B3 MgSe, (211) surface, a half layer of MgSe termination above MgSe, from the bulk band edges by r²SCAN+rVV10 -> valence band maximum below the vacuum level 7.17 eV
Sc3SbO7 in C2221, (110) surface, a half layer of O termination above O, O, 2 Sc, 2 Sc, O, O, 2 O and 2 O, from the bulk band edges by DFT-HSE06 -> valence band maximum below the vacuum level 7.89 eV
Sr3Ge2As4 in P21/c, (010) surface, ending in Sr2As over As, from the bulk band edges by r²SCAN+rVV10 -> valence band maximum below the vacuum level 4.13 eV
KH3S2O8 in P21/c, (010) surface, 2 O termination above a half layer of K and S, from the bulk band edges by DFT-HSE06 -> valence band maximum below the vacuum level 8.44 eV